Calculated properties

With HSE06 hybrid DFT, we obtain for Sb2Se3 (space group P-3m1) a net magnetic moment μ of 0.00 Bohr magnetons per atom.
With r2SCAN meta-GGA, we obtain for InLiLu₂ (space group #225) a net magnetic moment μ of 0.00 Bohr magnetons per atom.
Calculations on LiPt4Be2 (space group P4/mmm) with r2SCAN meta-GGA yield a net magnetic moment μ of 0.00 Bohr magnetons per atom.
With r2SCAN meta-GGA, we obtain for CaSn₂ (space group #166) a net magnetic moment μ of 0.00 Bohr magnetons per atom.
Calculations on B6Bi (space group Pm-3m) with r2SCAN meta-GGA yield a net magnetic moment μ of 0.00 Bohr magnetons per atom.
With r2SCAN meta-GGA, we obtain for potassium metaplumbate (space group #36) a net magnetic moment μ of 0.00 Bohr magnetons per atom.
With r2SCAN+rVV10, we obtain for LiOsB (space group P4/nmm) a net magnetic moment μ of 0.00 Bohr magnetons per atom.
Calculations on antimonyl iodide (space group #12) with r2SCAN+rVV10 yield a net magnetic moment μ of 0.00 Bohr magnetons per atom.